Simulation summary

amorphous InGaZnO_x (In/Ga/Zn molar ratio 5/1/6), In atom (bonded to 5 O; 2.95 Å from the defect) at interstitial H (charge -1; as H on metal; nearest metals Zn at 1.7 Å, Zn at 1.8 Å, In at 2.6 Å, In at 2.9 Å and Ga at 3.0 Å) / r2SCAN meta-GGA (remark: not checked against measurements; a learned potential made the glass; usually not the lowest form at this charge; without the cell's charged background, about 0.2 eV higher per unit of positive charge; with the core hole its sign may differ) / initial-state In 1s binding-energy shift (relative to its element's mean in the defect-free film) 0.04 eV / initial-state In 1s binding-energy shift (relative to the same atom without the defect) -0.13 eV
Ga-As bond breaking by acid hydrolysis (H₃O⁺, aqueous) in the Ga(OH)₂(H₂O)-AsH₂ cluster model of GaAs, no further explicit waters, etchant at 1 mol/L, hydrolysis / DLPNO-CCSD(T)/CBS//B3LYP-D4 plus ωB97M-V/SMD solvation (remark: this method missed its lab check; the change with temperature is unreliable; the metal has fewer neighbors than in many solids, so may react far more easily than its film; the metal may hold too few waters; with so few waters the separated reactants lie too high, so the etchant seems too reactive; ωB97M-V's barriers on metals are below measured ones) / log10 of the Eyring rate per bond in s⁻¹ (80 °C, 1 mol/L of etchant) 0.4 / log10 of the Eyring rate per bond in s⁻¹ (160 °C, 1 mol/L of etchant) 2.8
amorphous SiO₂ surface bearing 4.1 OH groups per nm², tricarbonyl(2,3-dimethylbutadiene)ruthenium adsorbed on a full inhibitor layer of trimethoxy(propyl)silane (bound by Si(nPr)(OMe)3 + H* → SiC5H13O2* + CH4O; 2.8 per nm²), less one molecule per cell,, surface cell area 1.45 nm², p = 10 Pa / transition-state theory on rev-vdW-DF2//r2SCAN+rVV10 (remark: not checked against measurements; one patch of a glass that a learned potential made; the slab has a lower form; with estimated vibrations) / log10 of the equilibrium fractional coverage by the intact molecule, ignoring reactions (250 °C) -7.1
clean W(110), reaction AlMe3 → C3H8Al* + H* (by C-H scission; AlMe3 = trimethylaluminium) at a full inhibitor layer of (dimethylamino)trimethylsilane (bound by SiMe3(NMe2) → SiC5H14N* + ½ H2; 2.0 per nm²), lateral cell area: 1.48 nm² / r2SCAN+rVV10 (remark: other bonds change too) / Bader charge of the reacting W atom at the transition state -0.01 e / Bader charge of the reacting C atom at the transition state -0.99 e / Bader charge of the reacting H atom at the transition state -0.10 e